{"formula": "Ba2PdSn2", "sg": "No. 12", "xc": "r2SCAN", "states at the Fermi level [per eV per atom]": 0.35}
{"formula": "La8Ir3PTe4", "sg": "No. 166", "xc": "r²SCAN+rVV10", "states at the Fermi level [per eV per atom]": 0.63}